Calculated properties

* the reaction HCOOH* → HCOO* + H* on Mo(110) precovered with 2.3 (Cp) per nm², 1.75 nm² cell: RPBE//rev-vdW-DF2 (remark: the clean surface's cell may differ in width) change in transition-state energy from the clean surface, with both energies relative to the gas 0.28 eV
* the reaction RhCp(CO)2* + O* → Rh(CO)2* + cyclo[CH(O)CHCHCHCH]* on Rh(111) precovered with 10.2 O per nm², 1.57 nm² cell: RPBE//rev-vdW-DF2 (remark: the barrier may be far too high, as the path may not begin at the reactant's lowest pose; the layer rearranges into a higher form than its reference, and a lower one may exist; the barrier may be too low, as DFT didn't follow the whole path; only an estimate, as no saddle converged; the clean surface's cell may differ in width; the clean surface's value is doubtful) change in transition-state energy from the clean surface, with both energies relative to the gas 2.85 eV
* Langmuir–Hinshelwood step H2* + O* → OH* + H* on the (0001) surface of Ru precovered with 11.8 O per nm², cell cross-section 1.02 nm^2: RPBE//rev-vdW-DF2 (remark: it binds differently on the clean surface) change in transition-state energy from the clean surface, with both energies relative to the gas 1.54 eV
* IrF6* + Si* → IrF5* + SiF* over Ir(111) at an Si precoverage of 7.8 per nm², cell cross-section 1.03 nm^2: RPBE//rev-vdW-DF2 (remark: only an estimate, as no saddle converged; it binds differently on the clean surface; the top lies below the separated reactants or products) change in transition-state energy from the clean surface, with both energies relative to the gas -3.15 eV
* the reaction MoCl5* → MoCl4* + Cl* on Si-terminated Mo3Si(110) precovered with 5.2 I per nm², 1.35 nm² cell: RPBE//rev-vdW-DF2 (remark: it binds differently on the clean surface) change in transition-state energy from the clean surface, with both energies relative to the gas 1.80 eV
* SiH3N(CH3)2(ads) → SiH2N(CH3)2(ads) + H(ads) on CoSi2(111) (Si termination, Si precoverage 16.1 nm⁻²), cell cross-section 1.12 nm^2: optB88-vdW//rev-vdW-DF2 (remark: the same calculation in rev-vdW-DF2 missed its lab check on clean surfaces' barriers; the clean surface was searched harder than the layer; the clean surface's value is doubtful; it binds differently on the clean surface) change in transition-state energy from the clean surface, with both energies relative to the gas 0.25 eV
* reaction Ni(CH2CHCH2)(Cp)* → Ni(CH2CHCH2)* + (Cp)* on Ni/Si-terminated NiSi(111) precovered with 2.6 Si per nm², cell cross-section 1.16 nm^2: RPBE//rev-vdW-DF2 (remark: the clean surface was searched harder than the layer; DFT didn't follow the whole path; the clean surface's value is doubtful; it binds differently on the clean surface) change in transition-state energy from the clean surface, with both energies relative to the gas 0.67 eV
* reaction Ni(acac)2* → Ni(acac)* + acac* on Al/Ni-terminated NiAl(110) precovered with 12.2 Al per nm², 1.64 nm² cell, acac: acetylacetonate: rev-vdW-DF2 (remark: this method missed its lab check on clean surfaces' barriers; the barrier may be far too high, as the path may not begin at the reactant's lowest pose; the saddle has no imaginary mode on a rigid slab; the saddle is mainly another motion than the bond's breaking; it binds differently on the clean surface; the clean surface's value is doubtful) change in transition-state energy from the clean surface, with both energies relative to the gas -1.30 eV
* the reaction TiI4* → TiI3* + I* on Si-terminated C54-TiSi2(111) precovered with 17.6 Ti per nm², 1.36 nm² cell: RPBE//rev-vdW-DF2 (remark: the clean surface's value is doubtful) change in transition-state energy from the clean surface, with both energies relative to the gas -4.68 eV
* the reaction H2O* → OH* + H* on Si-terminated tetragonal MoSi2(112) precovered with 12.1 O per nm², 1.24 nm² cell: RPBE//rev-vdW-DF2 (remark: the layer has a lower arrangement that the search missed; the surface itself rearranges; may include a further rebuilding of the surface) change in transition-state energy from the clean surface, with both energies relative to the gas -0.31 eV
* the reaction Cu(iPr-amd)* → Cu(CH3CH(CH2)NC(CH3)NCH(CH3)CH3)* + H* on Al-terminated θ-CuAl2(001) precovered with 21.9 Cu per nm², 1.83 nm² cell, iPr-amd: N,N'-diisopropylacetamidinate: RPBE//rev-vdW-DF2 (remark: the surface itself rearranges; counts from the reactant's rearranged layer; the top may be too high, as its layer is in a higher form than the reactant's; the layer is metastable; the clean surface was searched harder than the layer) change in transition-state energy from the clean surface, with both energies relative to the gas 0.50 eV
* dissociation of adsorbed RuCl(CO) into adsorbed RuCl and CO on Al-terminated RuAl(100) with 5.6 preadsorbed C atoms per nm², cell cross-section 1.07 nm^2: rev-vdW-DF2 (remark: this method missed its lab check on clean surfaces' barriers; the barrier may be too high, as the path starts above the reactants' lowest state; the surface itself rearranges; the layer rearranges into a higher form than its reference, and a lower one may exist; the barrier may be too low, as DFT didn't follow the whole path) change in transition-state energy from the clean surface, with both energies relative to the gas -0.24 eV
* reaction AlH3(N(CH3)3)* → AlH3* + N(CH3)3* on Al/Sc-terminated Al3Sc(111) precovered with 10.3 Sc per nm², cell cross-section 1.16 nm^2: optB88-vdW//rev-vdW-DF2 (remark: the same calculation in rev-vdW-DF2 missed its lab check on clean surfaces' barriers; the clean surface's value is doubtful; further bonds break past the saddle) change in transition-state energy from the clean surface, with both energies relative to the gas -1.31 eV